Calculated properties

- Ru2PdPt8 [C2/m]: r²SCAN bulk modulus 263 GPa
- MoOF [C2/m]: r²SCAN+U+rVV10 bulk modulus 67 GPa